First-principles data

[transition-state theory on rev-vdW-DF2//r2SCAN+rVV10] amorphous SiO2 with 4.1 OH per nm², reaction C6H15Si* + H2 → C6H16Si + H* at a full inhibitor layer of butyl(dimethylamino)dimethylsilane (bound by SiMe2(nBu)(NMe2) + H* → SiC6H15* + C2H7N; 2.1 per nm²), 1.45 nm² cell, gas at 10 Pa (remark: r2SCAN+rVV10 missed its lab check on layers' densities and losses; one patch of a glass that a learned potential made; the slab has a lower form): log10 of the net turnover frequency in s⁻¹ at 150 °C, neglecting competing reactions = -27.2, log10 of the net turnover frequency in s⁻¹ at 250 °C, neglecting competing reactions = -21.6, log10 of the net turnover frequency in s⁻¹ at 350 °C, neglecting competing reactions = -17.8, log10 of the net turnover frequency in s⁻¹ at 450 °C, neglecting competing reactions = -15.0
[ωB97M-V//r2SCAN+rVV10] amorphous HfO2 surface bearing 6.7 OH groups per nm², reaction Hf(NMe2)4 → HfC8H24N4(H)* (in which the surface's O-H bond parts, with what it took from the surface in brackets; Hf(NMe2)4 = tetrakis(dimethylamido)hafnium) at a full inhibitor layer of 1,2-ethanedithiol (bound by ethanedithiol + OH* → C2H5S2* + H2O; 3.3 per nm²), less one molecule per cell,, A = 1.19 nm² per cell (remark: not checked against measurements; from a constrained structure, not a true saddle; one patch of a glass that a learned potential made): transition-state energy relative to the separated reactants = -1.38 eV
[transition-state theory on rev-vdW-DF2//r2SCAN+rVV10] clean distorted cubic-phase TaN(100), reaction C4H12NSi* + NH3 → C4H14N2Si + H* at a full inhibitor layer of bis(dimethylamino)dimethylsilane (bound by SiMe2(NMe2)2 → SiC4H12N* + C2H6N*; 1.3 per nm²), at a gas pressure of 10 Pa, in a 1.54 nm² simulation cell (remark: r2SCAN+rVV10 missed its lab check on layers' densities and losses; a structure isn't fully relaxed; from a constrained structure, not a true saddle; its electronic state is in doubt; the ideal slab's distortion is peculiar to this cell; with estimated vibrations): log10 of the net turnover frequency in s⁻¹ at 150 °C, neglecting competing reactions = -18.0, log10 of the net turnover frequency in s⁻¹ at 250 °C, neglecting competing reactions = -14.0, log10 of the net turnover frequency in s⁻¹ at 350 °C, neglecting competing reactions = -11.2, log10 of the net turnover frequency in s⁻¹ at 450 °C, neglecting competing reactions = -9.2
[transition-state theory on optB88-vdW//r2SCAN+rVV10] bare Ru(0001), reaction [C12H28NSi]* + Ru(EtCp)2 → EtCp* + [C12H28NSi]Ru(EtCp)* (Ru(EtCp)2 = bis(ethylcyclopentadienyl)ruthenium) at a full inhibitor layer of (dimethylamino)dimethyl(octyl)silane (bound by SiMe2(nOct)(NMe2) → SiC12H28N* + ½ H2; 1.9 per nm²), 1.57 nm² cell, gas at 10 Pa (remark: not checked against measurements; from a constrained structure, not a true saddle; with estimated vibrations): decadic logarithm of the rate coefficient in s⁻¹ for reaction out of the adsorbed state at 250 °C = -29.4
[r2SCAN+rVV10] amorphous Al2O3 surface bearing 7.2 OH groups per nm², reaction C8H11O2Si* + H2 → C8H12O2Si + H* at a full inhibitor layer of trimethoxy(phenyl)silane (bound by SiPh(OMe)3 + H* → SiC8H11O2* + CH4O; 1.8 per nm²), A = 1.11 nm² per cell (remark: one patch of a glass that a learned potential made; the slab has a lower form): Bader charge of the reacting O atom at the transition state = -1.55 e, Bader charge of the reacting Si atom at the transition state = 3.18 e
[rev-vdW-DF2//r2SCAN+rVV10] bare W(110), reaction Ta(NtBu)(NMe2)3 → C10H26N4Ta* + H* (by C-H scission; Ta(NtBu)(NMe2)3 = (tert-butylimido)tris(dimethylamido)tantalum) at a full inhibitor layer of aniline (bound by aniline → C6H6N* + ½ H2; 2.7 per nm²), less one molecule per cell,, 1.48 nm² cell (remark: not checked against measurements; its electronic state is in doubt): Ea from the adsorbed state = 0.73 eV
[transition-state theory on rev-vdW-DF2//r2SCAN+rVV10] pristine (100) surface of TiN, reaction [C2H5S]* + Ru(EtCp)2 → EtCp* + [C2H5S]Ru(EtCp) (Ru(EtCp)2 = bis(ethylcyclopentadienyl)ruthenium) at a full inhibitor layer of diethyl sulfide (bound by Et2S → C2H5S* + C2H5*; 2.2 per nm²), less one molecule per cell,, at a gas pressure of 10 Pa, in a 1.78 nm² simulation cell (remark: not checked against measurements; its electronic state is in doubt; no saddle was found; the products lie above the transition state; with estimated vibrations): log10 of the net turnover frequency in s⁻¹ at 150 °C, neglecting competing reactions = -25.0, log10 of the net turnover frequency in s⁻¹ at 250 °C, neglecting competing reactions = -19.6, log10 of the net turnover frequency in s⁻¹ at 350 °C, neglecting competing reactions = -15.9
[transition-state theory on r2SCAN+rVV10] a-MoO3 surface (4.1 OH nm⁻²) representing the native oxide of molybdenum, reaction O-H* + MoO2Cl2 → O-MoO2Cl* + HCl at a full inhibitor layer of acetic acid (bound by AcOH + OH* → C2H3O2* + H2O; 4.1 per nm²), less one molecule per cell,, at a gas pressure of 10 Pa, in a 1.46 nm² simulation cell (remark: not checked against measurements; a structure isn't fully relaxed; from a constrained structure, not a true saddle; one patch of a glass that a learned potential made; the reference layer relaxed to a lower form; with estimated vibrations): log10 of the net turnover frequency in s⁻¹ at 250 °C, neglecting competing reactions = 1.2, log10 of the net turnover frequency in s⁻¹ at 400 °C, neglecting competing reactions = 0.7, log10 of the net turnover frequency in s⁻¹ at 550 °C, neglecting competing reactions = 0.4
[r2SCAN+rVV10] NH2/NH-terminated amorphous Si3N4 (4.3 NH2/nm², 4.3 NH/nm²), reaction N-H* + Cu(dmap)2 → N-Cu(dmap)* + Hdmap (Cu(dmap)2 = bis(1-dimethylamino-2-propoxo)copper), A = 2.33 nm² per cell (remark: its edge-sharing tetrahedra may be unusually reactive; one patch of a glass that a learned potential made; the slab has a lower form): d(Cu–N) of the new bond in the product = 1.88 Å
[HSE06-D3(BJ)//r2SCAN+rVV10] Si(100)-(2×1), with one OH and one H on each dimer, and every OH on the same side of the row, reaction O-[C3H9Si]* + MoCl5 → O-MoCl4* + [C3H9Si]Cl at a full inhibitor layer of (dimethylamino)trimethylsilane (bound by SiMe3(NMe2) + H* → SiC3H9* + C2H7N; 3.4 per nm²), 1.18 nm² cell (remark: not checked against measurements; an electron may have moved between the precursor and the surface; from a constrained structure, not a true saddle): transition-state energy relative to the separated reactants = 3.90 eV
[optB88-vdW//r2SCAN+rVV10] bare WC(0001) with W termination, reaction Ru(dmbd)(CO)3 → Ru(dmbd)(CO)2* + CO* (Ru(dmbd)(CO)3 = tricarbonyl(2,3-dimethylbutadiene)ruthenium), A = 0.88 nm² per cell (remark: not checked against measurements; other bonds change too): ΔE, separated reactants → adsorbed products, annealed surface = -4.82 eV
[transition-state theory on rev-vdW-DF2//r2SCAN+rVV10] clean (110) facet of Mo, triisobutylaluminium adsorbed on a full inhibitor layer of aniline (bound by aniline → C6H6N* + ½ H2; 2.6 per nm²), less one molecule per cell,, A = 1.54 nm² per cell (remark: not checked against measurements; with estimated vibrations): activation energy for molecular desorption from the Arrhenius equation at 250 °C = 1.48 eV, lg(k_des/s⁻¹), molecular desorption, T = 150 °C = 1.8, lg(k_des/s⁻¹), molecular desorption, T = 250 °C = 5.2, lg(k_des/s⁻¹), molecular desorption, T = 350 °C = 7.5
[transition-state theory on optB88-vdW//r2SCAN+rVV10] bare Cu(111), TiI4 adsorbed on a full inhibitor layer of butanethiol (bound by BuSH → C4H9S* + ½ H2; 6.1 per nm²), less one molecule per cell,, 1.48 nm² cell, gas at 10 Pa (remark: not checked against measurements; with estimated vibrations): common logarithm of the fraction of sites occupied by the intact molecule at equilibrium at 400 °C, disregarding reactions = -6.7
[optB88-vdW//r2SCAN+rVV10] wurtzite-structure (B4) CoO(0001) with 5.7 bridging OH per nm², standing in for the native oxide of cobalt, reaction [C6H6N]* + MoO2Cl2 → Cl* + [C6H6N]MoO2Cl at a full inhibitor layer of aniline (bound by aniline + OH* → C6H6N* + H2O; 3.6 per nm²), less one molecule per cell,, A = 1.40 nm² per cell (remark: not checked against measurements; an unconfirmed saddle; this method nearly closes the oxide's gap): transition-state energy relative to the separated reactants = -1.69 eV, Ea from the adsorbed state = 0.50 eV
[optB88-vdW//r2SCAN+rVV10] bare Rh(111), reaction MoO2Cl2 → MoOCl2* + O* at a full inhibitor layer of butanethiol (bound by BuSH → C4H9S* + ½ H2; 7.0 per nm²), 0.99 nm² cell (remark: not checked against measurements; an inhibitor lifts off the surface, over an unknown barrier; from a constrained structure, not a true saddle; includes a rearrangement of the surface; its electronic state is in doubt; r2SCAN+rVV10's magnetism here may be an artefact; the inhibitors move aside, over an unknown barrier): transition-state energy relative to the separated reactants = 4.85 eV, Ea from the adsorbed state = 5.43 eV, change in transition-state energy on inhibition, inhibited minus uninhibited, most favourable site on each surface = 5.90 eV
[transition-state theory on r2SCAN+rVV10] clean (110) facet of Ta, reaction Ru(tmm)(CO)3 → C7H5O3Ru* + H* (by C-H scission; Ru(tmm)(CO)3 = tricarbonyl(trimethylenemethane)ruthenium), at a gas pressure of 10 Pa, in a 1.23 nm² simulation cell (remark: this method missed its lab check on sticking probabilities): log10 of the reverse rate constant in s⁻¹ at 250 °C = 1.8, log10 of the reactive uptake coefficient at 250 °C = 0.0
[RPBE//r2SCAN+rVV10] clean (0001) facet of Co, reaction Mo(PhEt)2 → C16H19Mo* + H* (by C-H scission; Mo(PhEt)2 = bis(ethylbenzene)molybdenum), A = 1.47 nm² per cell (remark: r2SCAN+rVV10 missed its lab check on barriers; a higher saddle may lie on the way; a lower path may exist; a structure isn't fully relaxed): transition-state energy relative to the separated reactants = 1.71 eV